IGZO (P2/m), P-on-O substitution, ordered Ga/Zn rows, defect charge +1, site: O, nearest neighbors: 2 × Ga at 1.90 Å, 2 × Zn at 1.99–2.34 Å
functional: r²SCAN
QTAIM charge of a single O atom 1.7 Å away from the defect centre: -1.40 e
QTAIM charge of a single Zn atom 2.1 Å away from the defect centre: 1.09 e
mean QTAIM charge q(Ga) of 2 atoms 2.3 Å from the centre of the defect: 1.67 e
mean QTAIM charge q(O) of 2 atoms 2.9 Å from the centre of the defect: -1.30 e
QTAIM charge of a single Zn atom 3.1 Å away from the defect centre: 1.30 e
QTAIM charge of a single In atom 3.1 Å away from the defect centre: 1.94 e

gas-phase reaction cyclo[CH2CHCHCH2CHCHCHCH] → cyclo[CHCHCHCHCHCHCHCH] + H2
functional: ωB97M-V//PBE0-D3(BJ)
remark: not checked against measurements
reaction enthalpy at 298 K: 100.3 kJ/mol

the reaction C2H5* → CH3CH* + H* on Si-terminated MnP-type RhSi(011) (axes b < a < c)
functional: rev-vdW-DF2
C–H distance in the transition state, breaking bond: 1.67 Å
ν_imag of the transition state (magnitude, slab frozen): 761 1/cm
net Bader charge on the adsorbate in the activated complex: -0.67 e
change in forward activation energy on including zero-point energy: -0.15 eV

Si2H6 on hydroxylated monoclinic ZrO2(-111) with 4.5 bridging OH per nm², adsorbed as the whole molecule, 0.75 per square nanometre
functional: ωB97M-V//r2SCAN+rVV10
remark: not checked against measurements; a bond of the surface opens
adsorption energy (negative if bound): -0.85 eV

Au single atom + V_Se(top) + V_Se(bottom), nearest pair, in free-standing 1T-PtSe2 monolayer
functional: rev-vdW-DF2 on r2SCAN+rVV10 geometries
remark: not checked against measurements; leaving the opening costs more
activation energy for penetration of the sheet from the site where it lands: 1.82 eV

t-Hf0.5Zr0.5O2 (112) slab in vacuum (P42/nmc, 8 cation layers), orientation referred to a 3.6 Å × 3.6 Å × 5.2 Å cell, cation planes alternately Hf and Zr, 1 surface O replaced 1:1 with NH per 37 Å² on each face
functional: HSE06 on r2SCAN+rVV10 geometries
remark: not checked against measurements; it may have no barrier to the lower form; sensitive to the arrangement of H; only metastable; the k-mesh can miss a band edge
electron affinity from the bulk band edge for the surface with the higher vacuum level: 1.96 eV
electron affinity χ of the lower-E_vac face, referenced to the bulk conduction band minimum: 1.22 eV

gas-phase reaction PdCp(allyl) → PdCp + allyl
functional: a collision-limit estimate on ωB97M-V//PBE0-D3(BJ)
remark: not checked against measurements; unsure, as CCSD(T) disagrees; a structure keeps a stray imaginary mode
upper limit of log10 k∞ (k∞ in s⁻¹) at 200 °C: -10.7
upper limit of log10 k∞ (k∞ in s⁻¹) at 300 °C: -5.3
upper limit of log10 k∞ (k∞ in s⁻¹) at 400 °C: -1.6

elementary step *NH3 + *Cl → *NH2 + *HCl on the Si-terminated (011) surface of IrSi (b < a < c setting)
functional: optB88-vdW//rev-vdW-DF2
remark: not checked against measurements
reaction energy relative to isolated adsorbed species, without coadsorbate interactions: 1.29 eV